Calculated properties

[ωB97X-D3(BJ)] gaseous MoCl3(NCMe)2, name: bis(acetonitrile)trichloromolybdenum: Hirshfeld spin population on each acetonitrile ligand = 0.10